First-principles data

optB88-vdW gives As substituting for Se (As_Se) (site 1 of 3) in NbWSSe3 (space group P3m1, trigonal) (substituted fraction x = 1/12) (remark: doubtful: it includes the strain energy of another functional's geometry) a substitutional energy of 1.76 eV.
DFT (PBE) predicts that Br substituting for Cl in hexagonal LaCl3 (space group P63/m) (1 in 18) has a substitutional energy of 0.47 eV.
DFT (PBE) gives As substituting for S (site 3 of 3) in W2S3Se (space group P-6m2) (1 in 18) (remark: doubtful: it includes the strain energy of another functional's geometry) a substitutional energy of 2.09 eV.
DFT (PBEsol) predicts that Sn substituting for In (Sn_In) in magnesium thioindate (MgIn2S4) (space group I4_1/amd, tetragonal) (substituted fraction x = 1/8) has a substitutional energy of 0.84 eV.
SevenNet-l3i5 (machine-learned potential) gives Zn substituting for Ga (Zn_Ga) in GaAl7 (space group Cmmm, orthorhombic) (substituted fraction x = 1/4) a substitutional energy of -0.08 eV.
MACE-MPA-0 (machine-learned potential) gives S substituting for N (S_N) in TiTaCN (space group R3m, rhombohedral) (substituted fraction x = 1/7) a substitutional energy of 1.75 eV.
MACE-MPA-0 (machine-learned potential) gives O substituting for N (O_N) (site 2 of 4) in GeSi2N4 (space group Cc, monoclinic) (substituted fraction x = 1/16) a substitutional energy of -1.93 eV.
DFT (PBEsol) predicts that Cl substituting for Se (Cl_Se) in Te5Se (space group C2, monoclinic) (substituted fraction x = 1/6) (remark: doubtful) has a substitutional energy of -0.24 eV.
DFT (PBE) predicts that La substituting for Li in Li (space group Im-3m) (1 in 54) has a substitutional energy of 0.81 eV.
DFT (PBEsol) predicts that Li substituting for Ge (Li_Ge) in a sheet of GeTiO3 (substituted fraction x = 1/6) has a substitutional energy of -0.90 eV.
DFT (PBEsol) gives Al substituting for Zn (Al_Zn) (6-fold site) in Zn2Mn3O8 (space group P6_3mc, hexagonal) (substituted fraction x = 1/4) a substitutional energy of -3.97 eV.
DFT (PBE) gives N substituting for O (site 1 of 4) in MgZn3O4 (space group P3m1) (1 in 16) a substitutional energy of 4.83 eV.
DFT (PBE) gives Sn substituting for Sb (Sn_Sb) in TaSbO5 (space group Pm, monoclinic) (substituted fraction x = 1/4) (remark: doubtful) a substitutional energy of 0.59 eV.
r2SCAN meta-GGA predicts that Zn substituting for Al (Zn_Al) in cubic Laves phase CaAl2 (substituted fraction x = 1/16) has a substitutional energy of 0.23 eV.
PET-OMat-S (machine-learned potential) predicts that Hf substituting for Lu (Hf_Lu) in half-Heusler LuNiSb (space group F-43m, cubic) (substituted fraction x = 1/8) has a substitutional energy of 0.70 eV.
DFT-LDA predicts that As substituting for Se (As_Se) in MoSeTe (space group P-6m2, hexagonal) (substituted fraction x = 1/8) (remark: doubtful: it includes the strain energy of another functional's geometry) has a substitutional energy of 1.24 eV.
DFT (PBEsol) gives Pb substituting for In in InGaTe2 (space group R-3m) (1 in 7) a substitutional energy of 0.23 eV.
r2SCAN meta-GGA gives Te substituting for Br (Te_Br) in aurous bromide (AuBr) (space group Fddd, orthorhombic) (biaxial ε_∥ = +2% on (110), doping level 1/16) (remark: doubtful: it includes the strain energy of another functional's geometry) a substitutional energy of 0.90 eV.
r2SCAN meta-GGA predicts that Ge substituting for Sn (Ge_Sn) in A15 Zr3Sn (substituted fraction x = 1/8) has a substitutional energy of 0.10 eV.
DFT-LDA predicts that Ga substituting for Zn in NaTl-type LiZn (space group Fd-3m) (1 in 16) has a substitutional energy of -0.52 eV.
TPSS gives Br substituting for S (Br_S) in NiPS (space group P2_13, cubic) (substituted fraction x = 1/8) (remark: doubtful: it includes the strain energy of another functional's geometry) a substitutional energy of 1.35 eV.
MACE-MPA-0 (machine-learned potential) predicts that Ge substituting for Al (Ge_Al) in wurtzite aluminum monophosphide (substituted fraction x = 1/18) has a substitutional energy of 1.51 eV.
rev-vdW-DF2 predicts that Bi substituting for Ge (Bi_Ge) (next to 1 S and 2 Se) in SnGe3SSe3 (space group Pm, monoclinic) (substituted fraction x = 1/12) (remark: doubtful: it includes the strain energy of another functional's geometry) has a substitutional energy of 0.58 eV.
DFT (PBE) predicts that Cl substituting for O (site 2 of 4) in HCu2PO5 (space group Pnnm) (1 in 20) (remark: doubtful) has a substitutional energy of 1.24 eV.
PET-OMat-S (machine-learned potential) predicts that Bi substituting for Se (Bi_Se) (next to 3 W) in WTaSe2Te2 (space group P3m1, trigonal) (substituted fraction x = 1/8) (remark: doubtful: it includes the strain energy of another functional's geometry) has a substitutional energy of 1.92 eV.
DFT (PBE) gives Ta substituting for Mo in Mo (space group Im-3m) (1 in 32) (remark: doubtful) a substitutional energy of -0.54 eV.
PET-OMat-S+D3(BJ) (machine-learned potential) gives Pb substituting for Bi in Zn2BiNbN4 (space group Pm) (under -0.75% of biaxial strain in the (010) plane (on the ordered crystal's own axes), 1 in 4) a substitutional energy of 0.27 eV.
DFT (PBEsol) predicts that Ta substituting for Zr (Ta_Zr) (4-fold site) in Zr3GeO8 (space group I-42m, tetragonal) (substituted fraction x = 1/6) has a substitutional energy of 3.33 eV.
SevenNet-0+D3(BJ) (machine-learned potential) gives Si substituting for Al (Si_Al) (site 1 of 3) in GaAl3O6 (space group R3, rhombohedral) (substituted fraction x = 1/12) a substitutional energy of 2.17 eV.
MACE-MPA-0 (machine-learned potential) gives S substituting for Bi (S_Bi) in La4BiSb3 (space group Pm-3m, cubic) (substituted fraction x = 1/4) a substitutional energy of -2.10 eV.
DFT (PBEsol) predicts that Al substituting for Si (Al_Si) (10-fold site) in CoNiSi4 (space group Pmmn, orthorhombic) (substituted fraction x = 1/16) has a substitutional energy of 0.02 eV.
DFT (PBEsol) gives Ni substituting for Co (Ni_Co) in cubic Laves phase TiCo2 (substituted fraction x = 1/16) a substitutional energy of 0.00 eV.